With HSEsol, we obtain for SnTe (stannous telluride) [P63mc, #186] a theoretical electronic band gap of 0.20 eV. Experimentally, SnTe (NaCl type, Fm-3m) has a band gap of 0.18 eV (300 K).